Computed values

WC predicts that Ba3SrPt2I2 (Pm) (remark: doubtful: it includes the strain energy of another functional's geometry) has an energy relative to the composition-weighted average of Sr$_{2}$PtI and Ba$_{2}$PtI in their P21/m forms of -3.215 meV per atom. OFR2 gives BaSrPtI (P21/m) (remark: doubtful: it includes the strain energy of another functional's geometry) an energy relative to the composition-weighted average of Sr$_{2}$PtI and Ba$_{2}$PtI in their P21/m forms of -14.50 meV per atom.